CuInO2 in P4mm | LDA (remark: doubtful: it includes the strain energy of another functional's geometry) | enthalpy of formation -0.95 eV atom⁻¹
V2O5 in P-1 | AM05 | enthalpy of formation -2.32 eV atom⁻¹ [experimental value: V2O5 (Pmmn): formation enthalpy -2.31 eV/atom (298 K)]
HfSnS3Se, sheet | SevenNet-0 (machine-learned potential) | enthalpy of formation -0.96 eV atom⁻¹
NiCo2Si6 in Immm | PBEsol | enthalpy of formation -0.57 eV atom⁻¹
ellisite (Tl3AsS3) | PBEsol | enthalpy of formation -0.29 eV atom⁻¹
GeTiCSn in Pmm2 | PBEsol (remark: doubtful: it includes the strain energy of another functional's geometry) | enthalpy of formation 0.38 eV atom⁻¹
CaMg4Sc in R3m | PBEsol | enthalpy of formation -0.01 eV atom⁻¹
Ba3HfZrSnO9 in Amm2 | PBE | enthalpy of formation -2.93 eV atom⁻¹
Sr2Mn2VF12 in P-1 | PBE+U | enthalpy of formation -3.44 eV atom⁻¹
SnGe4SSe4 in C2/m | WC (remark: doubtful: it includes the strain energy of another functional's geometry) | enthalpy of formation -0.28 eV atom⁻¹
PbGeSe2 in P4mm | r²SCAN+rVV10 | enthalpy of formation -0.23 eV atom⁻¹
GaAlSb2 in Pmc2_1 | PBE+D3(BJ) (remark: doubtful: it includes the strain energy of another functional's geometry) | enthalpy of formation -0.07 eV atom⁻¹